First-principles data

orthorhombic CaMg$_2$Al in Cmcm
functional: r2SCAN meta-GGA
lightness in the CIE L*a*b* color space: 88
redness (a*): -2
b* (CIELAB color): 1
CIELAB chroma C*: 2

monoclinic Ba$_3$Au$_2$Ga$_4$ in C2/m
functional: r2SCAN meta-GGA
lightness in the CIE L*a*b* color space: 78
redness (a*): -4
b* (CIELAB color): 20
CIELAB chroma C*: 21

tetragonal Zr$_2$Ru$_3$Al in P4/mmm
functional: r2SCAN meta-GGA
lightness in the CIE L*a*b* color space: 76
redness (a*): -1
b* (CIELAB color): 0.00
CIELAB chroma C*: 1

monoclinic Y$_4$AlSi$_4$ in C2/m
functional: r2SCAN meta-GGA
lightness in the CIE L*a*b* color space: 75
redness (a*): -1
b* (CIELAB color): 2
CIELAB chroma C*: 2

cubic Ba$_2$Ca$_6$Ir in Fm$\bar{3}$m
functional: r2SCAN meta-GGA
lightness in the CIE L*a*b* color space: 76
redness (a*): 1
b* (CIELAB color): -3
CIELAB chroma C*: 3

orthorhombic ScMg$_5$Pt$_6$ in Cmmm
functional: r2SCAN meta-GGA
lightness in the CIE L*a*b* color space: 83
redness (a*): 2
b* (CIELAB color): 3
CIELAB chroma C*: 4

rhombohedral Zn$_3$SnSb$_3$ in R$\bar{3}$
functional: r2SCAN+rVV10
lightness in the CIE L*a*b* color space: 81
redness (a*): 0.00
b* (CIELAB color): -3
CIELAB chroma C*: 3

tetragonal ZnIn$_2$Ga$_8$ in P4/mmm
functional: r2SCAN meta-GGA
lightness in the CIE L*a*b* color space: 94
redness (a*): 1
b* (CIELAB color): -1
CIELAB chroma C*: 2

monoclinic BaCa$_2$LaTe$_4$ in P2/m
functional: r2SCAN+rVV10
lightness in the CIE L*a*b* color space: 49
redness (a*): 1
b* (CIELAB color): -14
CIELAB chroma C*: 14

Ho5Au2Sb in I4/mcm
functional: r2SCAN meta-GGA
lightness in the CIE L*a*b* color space: 74
redness (a*): 3
b* (CIELAB color): 7
CIELAB chroma C*: 8

orthorhombic Sc$_2$Pt$_3$Si$_5$ in Cmc2$_1$
functional: r2SCAN meta-GGA
lightness in the CIE L*a*b* color space: 76
redness (a*): 0.00
b* (CIELAB color): -1
CIELAB chroma C*: 1

Rh2InGe in Pmmn
functional: r2SCAN meta-GGA
lightness in the CIE L*a*b* color space: 78
redness (a*): -1
b* (CIELAB color): 6
CIELAB chroma C*: 7

monoclinic Y$_2$Al$_3$Si$_2$ in C2/m
functional: r2SCAN meta-GGA
lightness in the CIE L*a*b* color space: 80
redness (a*): 1
b* (CIELAB color): -1
CIELAB chroma C*: 1

monoclinic Ba$_3$Ag$_2$Zn$_4$ in C2/m
functional: r2SCAN meta-GGA
lightness in the CIE L*a*b* color space: 85
redness (a*): 0.00
b* (CIELAB color): 7
CIELAB chroma C*: 7

Nb5W4Al in P4/mmm
functional: r2SCAN meta-GGA
lightness in the CIE L*a*b* color space: 82
redness (a*): 1
b* (CIELAB color): 3
CIELAB chroma C*: 3

tetragonal Ta$_4$GaP in P4/mcc
functional: r2SCAN meta-GGA
lightness in the CIE L*a*b* color space: 79
redness (a*): 1
b* (CIELAB color): 2
CIELAB chroma C*: 2

monoclinic Mo$_8$P$_5$ in Pm
functional: r2SCAN meta-GGA
lightness in the CIE L*a*b* color space: 78
redness (a*): 1
b* (CIELAB color): -1
CIELAB chroma C*: 1

orthorhombic Ca$_3$SbP in Pmma
functional: r2SCAN+rVV10
lightness in the CIE L*a*b* color space: 67
redness (a*): -2
b* (CIELAB color): -1
CIELAB chroma C*: 2

monoclinic BaPt$_2$SnBi in P2$_1$/m
functional: r2SCAN+rVV10
lightness in the CIE L*a*b* color space: 75
redness (a*): 4
b* (CIELAB color): 11
CIELAB chroma C*: 12

trigonal Sr$_2$NiZn$_6$ in P$\bar{3}$m1
functional: r2SCAN meta-GGA
lightness in the CIE L*a*b* color space: 86
redness (a*): 2
b* (CIELAB color): 1
CIELAB chroma C*: 2

tetragonal TaNiIrZn in I$\bar{4}$m2
functional: r2SCAN meta-GGA
lightness in the CIE L*a*b* color space: 80
redness (a*): -3
b* (CIELAB color): 1
CIELAB chroma C*: 3

Sc2MgAu3 in P4/mmm
functional: r2SCAN meta-GGA
lightness in the CIE L*a*b* color space: 79
redness (a*): 4
b* (CIELAB color): 16
CIELAB chroma C*: 16

hexagonal Mg$_3$AuGa$_3$Ge$_2$ in P$\bar{6}$2m
functional: r2SCAN meta-GGA
lightness in the CIE L*a*b* color space: 83
redness (a*): 4
b* (CIELAB color): -3
CIELAB chroma C*: 5

CePt2 in Fd-3m
functional: r2SCAN meta-GGA
lightness in the CIE L*a*b* color space: 79
redness (a*): 5
b* (CIELAB color): -2
CIELAB chroma C*: 6